First-principles data

Task: estimate the r2SCAN result for a Ge_Ga center (site 2 of 2) in famatinite InGa3As4 (substituted fraction x = 1/12).
Answer: lattice constant a 5.811 Å, lattice constant c 11.54 Å, mean distance from the doped site to its 4 nearest neighbours 2.489 Å and change in volume per atom 1.163 %

Task: estimate the r2SCAN result for an Au_Zn center in hexagonal TaNi6Zn (#187) (substituted fraction x = 1/6).
Answer: lattice constant a 5.113 Å, lattice constant c 4.099 Å, mean distance from the doped site to its 12 nearest neighbours 2.587 Å and change in volume per atom 0.740 %